Simulation summary

formula & system & method & remark & ¹⁷O quadrupole coupling constant (C_Q) [MHz] \\
\hline
a-InGaZnO$_{4}$ model prepared by cooling at 3 K/ps & O atom (bonded to 1 In and 2 Ga at 1.86 to 2.11 Å), melt-quench model no. 3, without defects & HSE06 on r²SCAN geometries & such values missed their lab check; a learned potential made the glass & 5.08 \\